Simulation summary

crystal & symmetry & functional & formation energy [eV/atom] & experiment \\
\hline
rocksalt strontium monoselenide & Fm-3m & optB86b-vdW & -2.15 & formation enthalpy = -385.8 kJ/mol (298 K) \\
TaWS$_{4}$ & Pm & rev-vdW-DF2 & -1.00 & - \\